Computed values

La1 O8 P2 Y1 (I-4m2, tetragonal) | hybrid DFT (HSE06) (remark: doubtful: it includes the strain energy of another functional's geometry) | energy of mixing from YPO4 and LaPO4 in the I41/amd structure: 23.30 meV/atom